MnIr₃ (#221), neutral Ir vacancy (VIr), Ir-rich environment, 32 atoms per supercell by GGA-PBEsol => energy of formation 2.4 eV
Ru3PtNi3Ge4 (P3m1), neutral Pt-on-Ni antisite (site 2 of 3), 33-atom cell, from the pure elements by r2SCAN meta-GGA => energy of formation 0.3 eV
Ta₂O₅ (tantala) (#65), neutral P interstitial (Pᵢ), pure-element reservoirs, 28-atom supercell by r2SCAN meta-GGA => energy of formation 3.2 eV
YRh₄Ga₂Al (#166), neutral Rh-on-Ga antisite defect (RhGa), pure-element reservoirs, 32-atom supercell by GGA-PBEsol => energy of formation 1.8 eV
IrAl₅ (#140), neutral interstitial Ir (Irᵢ), Al-rich environment, 48 atoms per supercell by optB88-vdW (remark: doubtful: it includes the strain energy of another functional's geometry) => energy of formation 1.8 eV
KAs₄O₆Br (#191), neutral O vacancy (VO), pure-element reservoirs, 36-atom supercell by r2SCAN meta-GGA => energy of formation 3.6 eV
YPtAu2 (I-4m2), neutral Pt interstitial, 36-atom cell, from the pure elements by PET-OMat-S (machine-learned potential) => energy of formation 1.9 eV
Ba2GaSi3 (Fmmm), neutral Ga interstitial, 24-atom cell, from the pure elements by r2SCAN+SOC => energy of formation 3.7 eV
K2Li3Br5 (C2/m), neutral Br vacancy (site 3 of 3), 30-atom cell, from the pure elements by r2SCAN meta-GGA (remark: doubtful: it includes the strain energy of another functional's geometry) => energy of formation 4.7 eV
Nb₄MoGe₃ (#15), neutral Mo-on-Ge antisite defect (MoGe) (next to 2 Ge and 8 Nb), pure-element reservoirs, 32-atom supercell by r2SCAN meta-GGA => energy of formation 1.9 eV
Sn₂Ge₅Si₅ (#115), neutral Ge-on-Si antisite defect (GeSi) (next to 4 Sn), pure-element reservoirs, 48-atom supercell by DFT-LDA => energy of formation -0.1 eV
NbW₂MoS₈ (#44), neutral S vacancy (VS) (site 2 of 4), pure-element reservoirs, 24-atom supercell by HSE06+D3(BJ) (remark: doubtful: it includes the strain energy of another functional's geometry) => energy of formation 3.3 eV
MoIr₅Al₄ (#123), neutral Ir vacancy (VIr) (site 3 of 3), pure-element reservoirs, 40-atom supercell by r2SCAN meta-GGA => energy of formation 1.6 eV
In5N2As2Sb (Cm), neutral N vacancy (site 1 of 2), 30-atom cell, from the pure elements by DFT-LDA (remark: doubtful: it includes the strain energy of another functional's geometry) => energy of formation 1.0 eV
Fe4Cu3CdO12 (Im-3), neutral Cu-on-Fe antisite, 40-atom cell, from the pure elements by GAM (remark: doubtful: it includes the strain energy of another functional's geometry) => energy of formation 2.6 eV
Ti6NiBi2 (P31m), neutral Ti vacancy (13-fold site), 27-atom cell, from the pure elements by GGA-PBEsol => energy of formation 1.8 eV